[CCSD(T)//ωB97X-D3(BJ)] gaseous Mo(O)H2, name: dihydridooxomolybdenum (remark: not checked against measurements; a ground state's spin is unsure; spin-contaminated): adiabatic electron affinity = 1.37 eV, anion vertical detachment energy = 1.35 eV
[B2GP-PLYP-D3(BJ)//ωB97X-D3(BJ)] gaseous VO2, name: vanadium dioxide (remark: not checked against measurements): adiabatic electron affinity = 1.76 eV
[ωB97M-V//ωB97X-D3(BJ)] gaseous ZrCl(NEt2), name: chloro(diethylamido)zirconium (remark: not checked against measurements; a ground state's spin is unsure): adiabatic electron affinity = 0.88 eV
[PBE0-D3(BJ)//ωB97X-D3(BJ)] gaseous CH2C≡CH, name: propargyl radical (remark: this method's mean absolute error is over its lab check's limit): adiabatic electron affinity = 0.84 eV